Calculated properties

monoclinic ordered Sn0.625Ge0.375 (Cm), uniaxial strain ∥ [010]: +3% / DFT-LDA / density of states within about 0.2 eV of the Fermi energy 0.099 states/eV per atom
cubic Ac2ZnSn (Fm-3m) / rSCAN / density of states within about 0.2 eV of the Fermi energy 0.790 states/eV per atom / average electron speed at the Fermi level 4.004 10⁵ m/s
trigonal ZrHf2C3 (P-3m1), keeping the ZrTa2C3 lattice / revPBE / density of states within about 0.2 eV of the Fermi energy 0.136 states/eV per atom
hexagonal Lu2Sc2Sn3 (P-6m2), under 6 GPa / GGA-PBE (remark: doubtful) / density of states within about 0.2 eV of the Fermi energy 0.567 states/eV per atom
Sn4PbGe3 (Pm) / PBE+D3(BJ) / density of states within about 0.2 eV of the Fermi energy 0.096 states/eV per atom
monoclinic AgAu5Sn2 (Pm) / GGA-PBE / density of states within about 0.2 eV of the Fermi energy 0.283 states/eV per atom
tetragonal Cs2AuPCl6 (P4/mmm) / optB86b-vdW (remark: doubtful: the k-mesh, or the interpolation on it, may be too coarse) / density of states within about 0.2 eV of the Fermi energy 0.134 states/eV per atom
ordered Hf0.5Zr0.5SeTe, two-dimensional (2D) nanosheet, +2% uniaxial strain along the shortest lattice vector / WC / density of states within about 0.2 eV of the Fermi energy 0.151 states/eV per atom
cubic KPdIn (F-43m), under 3 GPa / GGA-PBE / density of states within about 0.2 eV of the Fermi energy 0.512 states/eV per atom
anti-CdI2-type CTa2 / DFT-LDA / density of states within about 0.2 eV of the Fermi energy 0.236 states/eV per atom / average electron speed at the Fermi level 4.394 10⁵ m/s
RbMnTe2 (I-4m2), +3% biaxial strain in the (001) plane / GGA-PBE / density of states within about 0.2 eV of the Fermi energy 0.445 states/eV per atom / average electron speed at the Fermi level 3.740 10⁵ m/s / DOS spin polarization near E_F 99.89 % / max. atomic spin moment m_s 3.664 μ_B
rutile CrO2 (P42/mnm) / GGA-PBEsol (remark: not the ground state) / density of states within about 0.2 eV of the Fermi energy 0.653 states/eV per atom / max. atomic spin moment m_s 1.739 μ_B
Zr2AlC MAX phase (P63/mmc), -2% biaxial strain in the (0001) plane / GGA-PBEsol / density of states within about 0.2 eV of the Fermi energy 0.371 states/eV per atom / strain-induced change in total energy 13.34 meV/atom / average of the two in-plane principal stresses (tension taken as positive) -6.381 GPa
monoclinic RuIr5 (C2/m) / rVV10 / density of states within about 0.2 eV of the Fermi energy 0.863 states/eV per atom
trigonal Co2PdNi3 (P3m1) / DFT-LDA / density of states within about 0.2 eV of the Fermi energy 1.238 states/eV per atom / DOS spin polarization near E_F -72.20 % / max. atomic spin moment m_s 1.714 μ_B
CaNi2As2 (I4/mmm) / GGA-PBE / density of states within about 0.2 eV of the Fermi energy 0.488 states/eV per atom